Calculated properties

Q: What does rVV10 give for TiZr2Hf2N5 (space group R-3m, #166)?
A: The D(E) averaged from about 0.4 eV below to about 0.4 eV above E_F is 0.346 states/eV per atom.

Q: What does GFN1-xTB (tight binding) give for Si8Ge3C (space group Pm, #6)?
A: The D(E) averaged from about 0.4 eV below to about 0.4 eV above E_F is 0.394 states/eV per atom.